barium copper silicide BaCu<sub>9</sub>Si<sub>4</sub> in I4/mcm, No. 140
functional: r²SCAN
remark: without LO-TO splitting
maximum zone-center phonon frequency (no LO-TO splitting): 342 1/cm